Simulation summary

1. ZrCuSi2(102) surface [#129]: DFT-r2SCAN surface energy σ 1.72 J/m2